First-principles data

## Sn₃SiGe₂C₂ (Cmm2)
PBE+D3(BJ) results
remark: doubtful: it includes the strain energy of another functional's geometry
formation energy referenced to the P4̄3m phases of Sn₃SiGe₄ and Sn₃SiC₄: 229.2 meV/atom

## osmium trioxide (Pm3̄m), N_O, 1 in 24
PBEsol results
remark: doubtful: it includes the strain energy of another functional's geometry
energy of substitution: 2.50 eV

## γ-lithium aluminate, (001) facet, 9.4 Å film
HSE06@PBE results
CBM depth below vacuum: 2.18 eV

## chalcopyrite magnesium silicon phosphide
PBE+D3 results
ΔHf: -0.48 eV/atom

## CoFe (Cmmm), (010) facet, 15.9 Å film
PBEsol results
WF: 5.06 eV

## tin selenide, (110) thin film, about 11 Å thick, with Te for the outermost Se
PW91 results
remark: doubtful: the k-mesh, or the interpolation on it, may be too coarse
WF: 4.29 eV

## Fe6SSe5 (Pm), sheet, 2 layers
rev-vdW-DF2 results
remark: doubtful
cleaving energy: 0.39 J m⁻²

## Na₃SbSeS₃ (R3m)
r²SCAN results
atomic volume: 24.0 Å³ per atom

## CaBi₂ (Cmcm), (110) facet, 9.1 Å film
PET-OMAD-S (machine-learned potential) results
specific surface energy: 0.53 J m⁻²

## SrCaPBr (P4/mmm), Ca_Sr[0], 32-atom cell, from the pure elements
MACE-MPA-0 (machine-learned potential) results
defect formation enthalpy ΔHf: 0.05 eV

## germanium carbide (P6̄m2), 2D form, 2 layers
rev-vdW-DF2 results
cleaving energy: 0.36 J m⁻²

## ThFe2CSi (Cmcm)
MACE-MPA-0 (machine-learned potential) results
Voigt–Reuss–Hill shear modulus: 63.10 GPa
Young's modulus (Voigt–Reuss–Hill average): 166.1 GPa
Hill-averaged Poisson ratio: 0.316
speed of sound (longitudinal, polycrystalline): 5.099 km s⁻¹
shear sound speed (polycrystalline): 2.643 km s⁻¹
Debye temperature derived from elastic moduli: 364.5 K

## Ge₃C (P3m1), (112̄0) facet, 3.6 Å film
revPBE+D3(BJ) results
average DOS within approximately ±0.2 eV of the Fermi level: 0.434 states/eV per atom

## ordered Ga₀.₄Al₀.₆Sb (C2), (100) facet, 4.8 Å film
PBEsol results
specific surface energy: 0.87 J m⁻²

## HfGeO4 (Cmmm), neutral Ge vacancy, 24-atom cell
vdW-DF-cx results
total spin magnetic moment of the cell: 4 μB
highest spin moment of any atom: 0.954 μB

## EuSn₃ (P4/mmm), Euᵢ[0], 32-atom cell, Eu-rich
PET-OMat-S (machine-learned potential) results
defect formation enthalpy ΔHf: 0.75 eV